## 1T-TiSe2 [P-3m1], -0.75% [1-100] uniaxial strain
r2SCAN+D3(BJ) results
reflectivity at 589 nm: 37.44 %
real refractive index (589 nm): 2.051
extinction coefficient k at 589 nm: 1.951
real refractive index (193 nm): 1.070
extinction coefficient k at 193 nm: 1.644
observed: unstrained TiSe2 (P-3m1): refractive index 5.92

## simple hexagonal Si, initial symmetry P6/mmm
DFT (LDA) results
reflectivity at 589 nm: 73.08 %
real refractive index (589 nm): 5.072
extinction coefficient k at 589 nm: 6.205
real refractive index (193 nm): 0.397
extinction coefficient k at 193 nm: 2.777
observed: Si (Fd-3m): refractive index 3.4179 (at 10000 nm, 300 K)

## LaCuO3 [R-3c], +1% [11-20] uniaxial strain
DFT-PBEsol results
reflectivity at 589 nm: 43.81 %
real refractive index (589 nm): 1.376
extinction coefficient k at 589 nm: 2.037
real refractive index (193 nm): 2.018
extinction coefficient k at 193 nm: 0.705

## MgTiCdGa [Pmmm], -1% biaxial strain in the (010) plane
DFT-PBEsol results
reflectivity at 589 nm: 48.26 %
real refractive index (589 nm): 3.201
extinction coefficient k at 589 nm: 2.664
real refractive index (193 nm): 0.611
extinction coefficient k at 193 nm: 2.461

## Cu2MnGeS4 [I-42m], ε_biax = +2% in the (001) plane
DFT-PBEsol results
reflectivity at 589 nm: 33.80 %
real refractive index (589 nm): 3.369
extinction coefficient k at 589 nm: 1.125
real refractive index (193 nm): 1.944
extinction coefficient k at 193 nm: 1.569

## In2AlBAs4 [Amm2], on the lattice of In2AlBP4
DFT-PBEsol results
reflectivity at 589 nm: 36.56 %
real refractive index (589 nm): 3.893
extinction coefficient k at 589 nm: 0.778
real refractive index (193 nm): 1.224
extinction coefficient k at 193 nm: 2.698

## FeNiHf2O6 [R3]
DFT-PBEsol results
reflectivity at 589 nm: 15.46 %
real refractive index (589 nm): 2.296
real refractive index (193 nm): 2.277

## MnB4 [Pnnm], +2.25% [100] uniaxial strain
DFT-PBEsol results
reflectivity at 589 nm: 41.98 %
real refractive index (589 nm): 4.301
real refractive index (193 nm): 2.165
extinction coefficient k at 193 nm: 1.822

## GeSeTe [P2_1/m]
r2SCAN+rVV10 results
reflectivity at 589 nm: 51.82 %
real refractive index (589 nm): 3.111
extinction coefficient k at 589 nm: 2.988
real refractive index (193 nm): 1.189
extinction coefficient k at 193 nm: 2.151

## HfGeO4 [Cmmm], -1.2% biaxial strain in the (100) plane
HSE06+BSE results
reflectivity at 589 nm: 12.55 %
real refractive index (589 nm): 2.097

## CuAu-ordered CuInS2 [P-4m2], -1% [110] uniaxial strain
r2SCAN0 results
reflectivity at 589 nm: 22.61 %
real refractive index (589 nm): 2.813
extinction coefficient k at 589 nm: 0.018
real refractive index (193 nm): 2.949
extinction coefficient k at 193 nm: 1.308
observed: unstrained CuInS2 (chalcopyrite, I-42d): refractive index 2.6

## ordered Sn0.5Si2.5C [Pmm2], applied [010]–[100] shear of +5.4%
DFT (r2SCAN) results
reflectivity at 589 nm: 58.42 %
real refractive index (589 nm): 3.525
real refractive index (193 nm): 1.037
extinction coefficient k at 193 nm: 2.614

## Ti2Ag5 [I4/mmm]
DFT (r2SCAN) results
reflectivity at 589 nm: 73.22 %
real refractive index (589 nm): 2.119
extinction coefficient k at 589 nm: 4.683
real refractive index (193 nm): 0.980
extinction coefficient k at 193 nm: 1.736

## ordered Ge1.5Si1.5C2 [Imm2], applied [010]–[100] shear of +0.75%
OFR2 results
reflectivity at 589 nm: 22.52 %
real refractive index (589 nm): 2.754
extinction coefficient k at 589 nm: 0.355
real refractive index (193 nm): 2.482
extinction coefficient k at 193 nm: 2.827

## BaAu2Al2 [C2/m], pressure: 0.5 GPa
DFT (r2SCAN) results
reflectivity at 589 nm: 67.00 %
real refractive index (589 nm): 1.612
extinction coefficient k at 589 nm: 3.566
real refractive index (193 nm): 1.159
extinction coefficient k at 193 nm: 1.767

## ZrNbGe2 [P-6m2], pressure: 5 GPa
DFT (LDA) results
reflectivity at 589 nm: 45.17 %
real refractive index (589 nm): 3.388
extinction coefficient k at 589 nm: 2.337
real refractive index (193 nm): 2.135
extinction coefficient k at 193 nm: 2.123

## MgZnC [F-43m]
r2SCAN0 results
reflectivity at 589 nm: 24.74 %
real refractive index (589 nm): 2.979
extinction coefficient k at 589 nm: 0.001
real refractive index (193 nm): 2.522
extinction coefficient k at 193 nm: 3.035

## PtGe [P6_3/mmc]
DFT (r2SCAN) results
reflectivity at 589 nm: 60.76 %
real refractive index (589 nm): 2.185
extinction coefficient k at 193 nm: 2.291

## wolframite-type FeWO4, +2.25% biaxial (001) strain at constant perpendicular cell length
MVS results
reflectivity at 589 nm: 11.71 %
real refractive index (589 nm): 2.018
extinction coefficient k at 589 nm: 0.186
real refractive index (193 nm): 1.748
extinction coefficient k at 193 nm: 1.248
observed: unstrained FeWO4 (ferberite, P2/c): refractive index 2.4 (at 671 nm)

## WNi3 [P6_3/mmc], ε_biax = +3.6% in the (11-20) plane
DFT (LDA) results
reflectivity at 589 nm: 66.44 %
real refractive index (589 nm): 4.579
extinction coefficient k at 589 nm: 4.843
real refractive index (193 nm): 1.035
extinction coefficient k at 193 nm: 2.059

## Sc2C [P-3m1], pressure: 16 GPa
DFT (r2SCAN) results
reflectivity at 589 nm: 37.54 %
real refractive index (589 nm): 2.942
real refractive index (193 nm): 1.653
extinction coefficient k at 193 nm: 1.452

## HgGeSe [P3m1]
r2SCAN+rVV10 results
reflectivity at 589 nm: 48.24 %
real refractive index (589 nm): 4.456
extinction coefficient k at 589 nm: 2.161
real refractive index (193 nm): 0.761
extinction coefficient k at 193 nm: 1.970

## Hf3Sn [Pm-3m]
DFT (r2SCAN) results
remark: doubtful: two programs disagree under PBEsol
reflectivity at 589 nm: 52.34 %
extinction coefficient k at 589 nm: 2.901
real refractive index (193 nm): 2.103

## Na5InF8 [R-3m], initial symmetry R-3m
hybrid DFT (HSE06) results
reflectivity at 589 nm: 1.551 %
real refractive index (589 nm): 1.285
extinction coefficient k at 589 nm: 0.000
real refractive index (193 nm): 1.369
extinction coefficient k at 193 nm: 0.000